First-principles data

Compound, Space group, Case, Theory, Remark, Result
tetragonal MgVCo4Ga2, P4/mmm, on the lattice of MgVRh4Ga2, GGA-PBEsol, -, electronic density of states near the Fermi level (within about 0.2 eV) 0.821 states/eV per atom; spin polarisation of the electronic states near the Fermi level 56.94 %; maximum local spin moment 0.402 μB; magnetocrystalline anisotropy K per atom (K > 0 for an easy axis) -0.005 meV/atom; MAE density (easy axis if positive) -0.060 MJ/m³; atomic orbital magnetic moment (most magnetic element) 0.010 μB
Hf2SnO, Fdd2, at 8 GPa, r²SCAN, -, electronic density of states near the Fermi level (within about 0.2 eV) 0.224 states/eV per atom
hexagonal Ti3Ru2Ga3, P-62m, -, rev-vdW-DF2, -, electronic density of states near the Fermi level (within about 0.2 eV) 0.698 states/eV per atom
orthorhombic NiTaMo4, Cmmm, -, r²SCAN, -, electronic density of states near the Fermi level (within about 0.2 eV) 1.054 states/eV per atom
TiIr2Ga, I4/mmm, -, HSE12s, -, electronic density of states near the Fermi level (within about 0.2 eV) 0.193 states/eV per atom; Fermi velocity averaged over the Fermi surface 9.140 10⁵ m/s
NiSi2P3, Imm2, +3% uniaxial strain along [001], rMS-RPBEl, -, electronic density of states near the Fermi level (within about 0.2 eV) 0.197 states/eV per atom
monoclinic Pt2Cu3Au3, Pm, Pm order with 43% unlike pairs, GGA-PBEsol, -, electronic density of states near the Fermi level (within about 0.2 eV) 0.405 states/eV per atom; energy difference ΔE with respect to the P2/m arrangement having 67% dissimilar-atom pairs 63.04 meV/atom
tetragonal PdCu2Al3, P4/mmm, -1.6% biaxial strain in the (001) plane, HSE, -, electronic density of states near the Fermi level (within about 0.2 eV) 0.154 states/eV per atom
tetragonal Mn3Pt4Cu, P4/mmm, -, r²SCAN, not the ground state; doubtful: it relaxed to a cell whose proportions differ from the given one's by over 8%, electronic density of states near the Fermi level (within about 0.2 eV) 0.280 states/eV per atom; spin polarisation of the electronic states near the Fermi level -11.99 %; maximum local spin moment 4.196 μB
tetragonal WPt6Zn, P4/mmm, -, HSE, -, electronic density of states near the Fermi level (within about 0.2 eV) 0.276 states/eV per atom
orthorhombic Co5Ge3, Cmmm, "+2.4% biaxial strain in the (010) plane, other dimensions held", GGA-PBEsol, -, electronic density of states near the Fermi level (within about 0.2 eV) 0.711 states/eV per atom; spin polarisation of the electronic states near the Fermi level -11.69 %; maximum local spin moment 0.587 μB; mean in-plane stress σ∥ (positive = tensile) 10.99 GPa
hexagonal YGe, P6_3/mmc, started as wurtzite, SCAN, -, electronic density of states near the Fermi level (within about 0.2 eV) 1.163 states/eV per atom; Fermi velocity averaged over the Fermi surface 2.915 10⁵ m/s
trigonal Ta4W5, P-3m1, -, MS-B86bl, -, electronic density of states near the Fermi level (within about 0.2 eV) 0.610 states/eV per atom
rhombohedral BaScB2O6, R-3, +2% uniaxial strain along [1-100], r2SCAN-L, -, electronic density of states near the Fermi level (within about 0.2 eV) 0.514 states/eV per atom
monoclinic PtPdGeSi, Pm, -, rSCAN, -, electronic density of states near the Fermi level (within about 0.2 eV) 0.247 states/eV per atom
cubic TiPdNi4, F-43m, -1.2% uniaxial strain along [001], vdW-DF2, -, electronic density of states near the Fermi level (within about 0.2 eV) 1.156 states/eV per atom; E_strain 1.019 meV/atom; uniaxial stress σ (positive in tension) -2.019 GPa
tetragonal Fe2PdAlC, P4/mmm, -, r²SCAN, -, electronic density of states near the Fermi level (within about 0.2 eV) 0.494 states/eV per atom; spin polarisation of the electronic states near the Fermi level -35.65 %; maximum local spin moment 2.243 μB
Ti2Ir2Zn, P4/mbm, -, LDA, -, electronic density of states near the Fermi level (within about 0.2 eV) 0.750 states/eV per atom
orthorhombic TaMoCo3Ni3, Amm2, -, GGA-PBEsol, -, electronic density of states near the Fermi level (within about 0.2 eV) 0.639 states/eV per atom; Voigt–Reuss–Hill shear modulus 121.8 GPa; modulus of elasticity (Hill average) 317.6 GPa; ν (Hill average) 0.304; vL (polycrystal) 6.155 km/s; polycrystalline shear wave velocity 3.266 km/s
Hf3Zr3FeSb2, P-62m, -, GGA-PBEsol, -, electronic density of states near the Fermi level (within about 0.2 eV) 0.997 states/eV per atom
monoclinic WVSiGe3, C2, -, GGA-PBEsol, -, electronic density of states near the Fermi level (within about 0.2 eV) 0.581 states/eV per atom
rhombohedral Ge2MnTe4, R-3m, +1.5% biaxial strain in the (0001) plane, r2SCAN+rVV10, -, electronic density of states near the Fermi level (within about 0.2 eV) 0.417 states/eV per atom; spin polarisation of the electronic states near the Fermi level 57.95 %; maximum local spin moment 3.922 μB; mean in-plane stress σ∥ (positive = tensile) 1.360 GPa
rhombohedral Cd3N2, R-3c, -, HSE, -, electronic density of states near the Fermi level (within about 0.2 eV) 0.076 states/eV per atom
tetragonal Mg5PdIn2, I4/mmm, +0.5% biaxial strain in the (001) plane, SCAN, doubtful, electronic density of states near the Fermi level (within about 0.2 eV) 0.312 states/eV per atom